Computed values

## amorphous InGaZnO4 of low density (5.53 g/cm³), Zn atom (neighbours O at 1.94, 1.95, 2.02 and 2.06 Å; nearest metal Ga at 3.03 Å; 3.72 Å from the defect) at an O vacancy holding one H (charge 0; as H on metal; the missing O was bonded to 4 In; nearest metals In at 2.2 Å, In at 2.3 Å, In at 2.6 Å, In at 2.7 Å and Ga at 3.6 Å)
r2SCAN meta-GGA results
remark: not checked against measurements; a learned potential made the glass; the isotropic part lacks core polarization; this form is never the stable one in HSE06
isotropic HFCC of ⁶⁷Zn: 13.0 MHz
smallest-magnitude ⁶⁷Zn A-tensor principal component: 12.0 MHz
intermediate-magnitude ⁶⁷Zn A-tensor principal component: 12.3 MHz
⁶⁷Zn hyperfine coupling A_zz (largest-magnitude principal value): 14.7 MHz

## reaction AlH3(N(CH3)3)* → AlH2(N(CH3)3)* + H* on Ir(111) precovered with 1.9 hfac per nm², 1.61 nm² cell, hfac: hexafluoroacetylacetonate
r2SCAN+rVV10//rev-vdW-DF2 results
remark: the same calculation in rev-vdW-DF2 missed its lab check on clean surfaces' barriers
transition-state energy relative to the gas-phase reactant: -5.54 eV

## cubic Y2O3 (Ia-3), Ge on Y's site next to a vacancy of O, in its lowest form at each charge
DD-r2SCAN results
remark: not checked against measurements
trace of the relaxation volume tensor for q = -1, E_F at the VBM: 2.1 Å^3
relaxation volume in charge state -1 with the Fermi level at the conduction band minimum: -2.6 Å^3
biaxial strain coefficient of the defect formation energy ((001) plane, tensile positive), lowest value over all orientations, charge state -1, Fermi energy at the valence-band edge: -34 meV/%
max. slope of formation energy vs. (001) biaxial tensile strain across orientational variants of the defect, q = -1, E_F = VBM: -10 meV/%
minimum ∂E_form/∂ε over orientations, uniaxial tension along [110] with lateral relaxation, charge state -1, Fermi level at E_v: -60 meV/%
strain coefficient of the formation energy (tension positive) for uniaxial loading along [110] with free lateral relaxation, most positive over orientations, charge -1, Fermi level at E_V: 51 meV/%

## HfO2(001) (monoclinic, aminated, 3.8 bridging NH2 + 3.8 bridging OH per nm²), F atom (bonded to 2 Hf of the surface) of reacted F2 (split into F (on N) and F (on Hf)), adsorbate coverage of 0.95 per nm²
PBEsol ΔSCF on r2SCAN+rVV10 geometries results
remark: its lab check passed, but had no case like this; the surface is metastable, as it has a lower form; other products may be lower
F 1s BE (vs. E_vac of the adsorbate-free surface, one-point calibration to experiment): 689.33 eV

## gaseous CoEt(CO)4⁻, doublet, rearranged, anion of: tetracarbonyl(ethyl)cobalt
ωB97X-D3(BJ) results
zero-point energy: 2.676 eV

## amorphous In-Zn oxide (In:Zn = 5:1), O atom (bonded to 3 In and 2 Zn; to 3 In and 1 Zn without the defect; 3.99 Å from the defect) at an O vacancy holding one H (charge +1; as H on metal; the missing O was bonded to 2 In and 1 Zn; nearest metals Zn at 1.9 Å, In at 2.2 Å, In at 2.6 Å, Zn at 2.7 Å and In at 3.3 Å)
r2SCAN meta-GGA results
remark: not checked against measurements; a learned potential made the glass; includes a lasting rearrangement of the glass; without the cell's charged background, about 0.2 eV higher per unit of positive charge; with the core hole its sign may differ
O 1s binding energy shift in the initial-state approximation, relative to the O mean in the pristine film: 0.00 eV
initial-state O 1s core-level binding energy shift relative to the same atom in the defect-free structure: -0.18 eV

## alpha-Al2O3 (R-3c, No. 167), Ir_i defect, q = +2, S = 1/2, approximately C_i symmetry
PBEsol on HSE06 geometries results
summed spin population Σρ(Al): 0.01 electrons
summed spin population Σρ(Ir): 0.61 electrons
summed spin population Σρ(O): 0.38 electrons

## (0001)-oriented β-Si3N4 with 6.0 NH2 and 6.0 NH surface species per nm², gain peak (mostly the wag of BH2 bonded to B and N) in the infrared difference spectrum (after less before, reacting groups only, field normal to the surface, 20 cm-1 line width) of the step N-H* + B2H6 → N-B2H5* + H2, cell area 1.5 nm²
r2SCAN+rVV10 results
remark: such values missed their lab check in r2SCAN+rVV10; the product may have lower forms
harmonic vibrational frequency: 1090 cm^-1

## CH3CH2CH2* dissociation into CH3CHCH2* + H* on ScSi(010) (Sc/Si termination, c < a < b setting)
optB88-vdW//rev-vdW-DF2 results
remark: not checked against measurements
reaction energy at infinite separation of the adsorbed species: 0.39 eV

## O interstitial defect in the vicinity of the monoclinic ZrO2(001)/a-SiO2 interface, host a-SiO2, depth from interface 1: 4.1 Å, bonded neighbors: 2 Si at q = 0, 2 Si at q = -2
TASK results
remark: one site in one model; includes a wider rearrangement of the stack; the defect moves or rebonds away from this site; not converged with the cell's size; its depth differs with its charge; the same calculation in HSE06 missed its lab check
trap level E_t(0/-2) above E_V of monoclinic ZrO2: 2.28 eV

## layered hexagonal (held flat) AlN with Zn on 8.33% of the cation sites and Hf on 8.33% of the cation sites, clamped to the wurtzite phase's (0001) plane at -2% biaxial strain, one quasi-random Al40Zn4Hf4N48 cell
r2SCAN meta-GGA results
remark: the same calculation in HSE06 missed its lab check
theoretical band-gap energy (counting any defect levels): 2.6 eV

## heterostructure of monolayer GaS on polar monolayer CuBiP2S6, √3×√3 overlayer rotated by 30° on a 1×1 polar layer strained to match it, the polar layer's out-of-plane polarization pointing into GaS, which sits on the side holding the Cu
HSE06-D3(BJ) on r2SCAN+rVV10 geometries results
remark: not checked against measurements
vacuum-to-vacuum electrostatic potential step (top minus bottom): 0.328 V

## added boron atom in amorphous Ta2N, one periodic cell, bottleneck saddle of the easiest infinite path, local environment N (2.13 Å), Ta (2.15, 2.19, 2.26, 2.31, 2.63 Å), ZPE-uncorrected
RPBE on rescaled r2SCAN geometries results
remark: not checked against measurements; a site's energy may be too low, if the glass itself settled; a most stable site has a host atom moved to another place, and a lower one may have been missed; for H in metallic glasses such barriers are mostly above the measured ones; a learned potential made the glass
E_a,diff: 3.59 eV

## H2O2/HCl-mediated oxidation of the Ge-Ge bond of GeH(OH)2-GeH3 (cluster model for Ge) in water, 3 additional explicit water molecules, 1 M preassociated etchant, stepwise oxidation
PBE0-D3(BJ)/SMD//B3LYP-D4 results
remark: this method missed its lab check; B3LYP-D4 and ωB97M-V disagree, so the saddle may be misplaced; ωB97M-V's barriers for Ge and SiGe are far above those from measured etch rates
effective activation Gibbs energy at 25 °C (maximum rise above the lowest preceding minimum, reactants included): 116.0 kJ mol⁻¹
log10 of the per-bond transition state theory rate in s⁻¹ at 25 °C with 1 M preformed etchant complex: -7.5

## GaN, S_N–Mn_Ga center, charge +1, spin 2, about Cs symmetry, nucleus: S with 3 Ga at 2.24 to 2.26 Å and 1 Mn at 2.34 Å, part of the defect, 2.34 Å from the atom with the most spin
DD-PBE0 on HSE06 geometries results
remark: the isotropic part lacks core polarization
isotropic ³³S hyperfine constant: 12.2 MHz
³³S anisotropic hf interaction constant b (A_parallel = a_iso + 2b): 1.22 MHz

## 3C-SiC (F-43m), interstitial Ni, charge +1, 1 unpaired electron, no free-carrier scattering, 1e20 defects/cm³
HSE06 (partly with r2SCAN force constants) + T-matrix and Boltzmann transport results
remark: the same calculation in r2SCAN missed its lab check on dopants that give free carriers; the defect's scattering is probably a little low; leaves out scattering by the defect's spin or reorientation; may not be converged in the phonon mesh
κ_ph at T = 200 K: 284 W/m-K
κ_ph at T = 400 K: 174 W/m-K
κ_ph at T = 600 K: 127 W/m-K

## zinc-blende ZnS(110), with one H2S for each top Zn, a third of them split into SH and H, recoil ejection of Zn(SH) from the surface, COM kick to Zn(SH) along the outward normal, E_recoil = 10.83 eV, 3 Zn-S bonds to slab, group's Zn at depth 2.71 Å from topmost atom, A_cell = 1.22 nm², T = 0 K, one run
r2SCAN molecular dynamics results
max. Zn(SH) restoring force: 2.47 eV/Å
height gain of the Zn(SH) at peak restoring force: 1.65 Å
outgoing polar angle θ_out of Zn(SH) at the point of escape: 55 degrees
parallel kinetic energy E_∥ of Zn(SH) on clearing the surface: 0.85 eV
ro-vibrational KE of Zn(SH) upon detachment from the surface: 0.34 eV
kinetic energy in the slab upon escape of the Zn(SH) species: 1.25 eV

## AlCl3* → AlCl2* + Cl* on Al/Sc-terminated Al3Sc(111) with 3.0 (Cp) per nm² already adsorbed, surface cell area 2.03 nm²
RPBE//rev-vdW-DF2 results
remark: the saddle has no imaginary mode on a rigid slab; the surface itself rearranges; may include a further rebuilding of the surface; the clean surface's cell may differ in width
change in apparent activation energy relative to the clean surface, both measured from the gas phase: 1.22 eV

## CdTe (F-43m) with Al on 6.25% of the Cd sites (9.0×10²⁰ cm⁻³), periodic array of neutral dopants, at the undoped r2SCAN+rVV10 lattice, no spin-orbit coupling
HSE06 on r2SCAN geometries results
remark: not checked against measurements
height of the Fermi level above the conduction band bottom for rigid-band doping of the pure crystal to the same free-electron density: 1.191 eV
DOS(E_F) of the pristine host under equivalent rigid-band electron doping: 4.8e+21 per eV per cm³

## rutile (TiO2), Tc_Ti defect, charge -2, spin 3/2, about Cs symmetry, nucleus: Ti with 6 O at 1.87 to 2.02 Å, 3.56 Å from the atom with the most spin
DD-PBE0 on HSE06 geometries results
remark: hardly checked against measurements for such a metal; this charge is never the stable one; the orbital term is left out, and may be large
⁴⁷Ti anisotropic hyperfine coupling b (A∥ = a + 2b): -0.61 MHz

## trimethylsilylated α-cristobalite SiO2(101), with 2.4 OSiMe3 and 2.4 OH per nm², reaction O-H* + AlMe3 → O-AlMe2* + CH4 (first ligand exchange), 1.63 nm² supercell
transition-state theory on rev-vdW-DF2//r2SCAN+rVV10 results
remark: r2SCAN+rVV10 missed its lab check on barriers
base-10 logarithm of the forward reaction rate constant (s⁻¹) from the adsorbed complex at 300 °C: 8.2
base-10 logarithm of the forward reaction rate constant (s⁻¹) from the adsorbed complex at 400 °C: 8.7

## amorphous GeSe2, reaction Ge-Se + HBr → Ge-Br + H-Se of one molecule with one Ge-Se bond, at one 2.36 Å bond picked as typical, with the attacked Ge bonded to 4 Se, and the leaving Se to 2 Ge at an angle of 102° to the bond
transition-state theory on r2SCAN+rVV10 results
remark: not checked against measurements; a learned potential made the glass; no tunnelling or back reaction
log10 of the frequency factor in s⁻¹ at 25 °C, zero-point term included: 13.1
log10 rate coefficient (s⁻¹, molecule already at the bond, 400 °C): 9.7
reaction rate per bond at 400 °C in equilibrium with a gas reservoir at 1 bar (log10 of the value in s⁻¹): -2.7
log10 of the frequency factor in s⁻¹ at 400 °C, zero-point term included: 13.0
log10 rate coefficient (s⁻¹, molecule already at the bond, 900 °C): 11.1
reaction rate per bond at 900 °C in equilibrium with a gas reservoir at 1 bar (log10 of the value in s⁻¹): 0.9

## pyridine adsorbed on a free monolayer of MoSe2, molecular adsorbate, areal density 0.66 nm⁻²
HSE06-D3//r2SCAN+rVV10 results
remark: not checked against measurements
binding energy to the surface (negative if bound): -0.67 eV

## C-doped AlP (F-43m, 6.25% of P sites substituted, 1.5×10²¹ cm⁻³), neutral dopants in a periodic supercell, undoped r2SCAN lattice parameters, without SOC
LAK on r2SCAN geometries results
remark: the same calculation in HSE06 missed its lab check
theoretical carrier-induced bandgap shift at matched hole density (undoped host, uniform neutralising background): 0.050 eV
conductivity effective mass of the undoped host with an equal hole concentration in jellium: 0.698 m_0
unscreened plasma energy of the pristine host with as many holes and a uniform compensating background charge: 1.73 eV

## the gas-phase dissociative electron attachment e⁻ + Te(tBu)Cl → TeCl⁻ + tBu
ωB97M-V//ωB97X-D3(BJ) results
remark: not checked against measurements
thermodynamic energy threshold E_thr at 0 K: -0.25 eV

## the aqueous cleavage of the B-N bond of B(NH2)2-NHB(NH2)2 (a cluster model of boron nitride) by water, 3 further explicit waters, in pure water, associative path
PBE0-D3(BJ)/SMD//B3LYP-D4 results
remark: this method missed its lab check
Gibbs energy ΔG of the post-reactive complex relative to the reactants at infinite separation (25 °C): -19.4 kJ mol⁻¹

## RhAl (Pm-3m), in shear on (110) along [001], other stresses relaxed
r2SCAN meta-GGA results
ρv² of the slowest elastic wave under 14% shear strain: 57.7 GPa

## amorphous oxide with a metal composition of In:Ga:Zn = 1:3:6, Zn atom (bonded to 3 O; to 4 O without the defect; 2.88 Å from the defect) at an O vacancy holding one H (charge -1; as H on metal; the missing O was bonded to 1 Ga and 3 Zn; nearest metals Zn at 1.5 Å, Ga at 1.7 Å, Zn at 2.0 Å, Zn at 2.3 Å and Ga at 3.4 Å)
r2SCAN meta-GGA results
remark: not checked against measurements; a learned potential made the glass; metals trap two of the electrons, and in HSE06 such forms are almost never as stable as charge +1; without the cell's charged background, about 0.2 eV higher per unit of positive charge; with the core hole its sign may differ
Zn 1s binding energy shift in the initial-state approximation, relative to the Zn mean in the pristine film: 0.71 eV
initial-state Zn 1s core-level binding energy shift relative to the same atom in the defect-free structure: 0.34 eV

## gaseous HfO(OH), name: hydroxooxohafnium
binary-encounter-Bethe (BEB) theory on G0W0 levels//ωB97X-D3(BJ) results
remark: not checked against measurements
Maxwellian electron-impact ionization rate coefficient at T_e = 2 eV: 6.4e-16 m³/s
Maxwellian electron-impact ionization rate coefficient at T_e = 3 eV: 3.6e-15 m³/s
Maxwellian electron-impact ionization rate coefficient at T_e = 5 eV: 1.8e-14 m³/s
Maxwellian electron-impact ionization rate coefficient at T_e = 10 eV: 7.3e-14 m³/s

## amorphous TiSi2O6, one Ne atom, at one cell's bottleneck, in a ring of 3 Ti, 3 Si and 6 O atoms, centred 2.17 Å from the nearest atom of the undisturbed glass, closest contact Ne to O 2.45 Å
r2SCAN+rVV10 results
remark: not checked against measurements; a learned potential made the glass
E_a for permeation (highest transition state on the easiest route through the glass vs. the free gas): 0.43 eV
activation energy for diffusion, from the most stable site to the top of the easiest path through the glass: 0.58 eV
zero-point energy correction to the permeation barrier: 0.03 eV

## the reaction NH3* → NH2* + H* on Al/Cu-terminated θ-CuAl2(101)
rev-vdW-DF2 results
TS N···H distance (bond cleavage): 1.63 Å
TS imaginary mode frequency with a frozen slab (absolute value): 1038 cm^-1
net Bader charge on the adsorbate in the activated complex: -0.68 e
ΔZPE‡ (forward): -0.24 eV

## the gas-phase abstraction MoH2(EtCp)2 + NH2 → MoH(EtCp)2 + NH3
ωB97X-D3(BJ) results
activation entropy ΔS‡ at 298 K and 1 bar for the doublet pathway from isolated reactants: -137.2 J/(mol K)
ΔE_ZPE (doublet TS minus separated reactants): 5.6 kJ mol⁻¹